Simulation summary

1. CaLaPdAg in F-43m: MACE-MPA-0 (machine-learned potential) lowest optical phonon at the zone centre (negative if imaginary) 38.18 cm⁻¹
2. SnNi₂Sb in P-6m2, no. 187, (0001)-plane biaxial strain: +2.4%: vdW-DF3-opt2 density of states within about 0.2 eV of the Fermi level 0.511 states/eV per atom, mean Fermi velocity 6.468 10⁵ m/s, energy relative to the unstrained cell 10.90 meV/atom, mean in-plane stress, positive in tension 4.540 GPa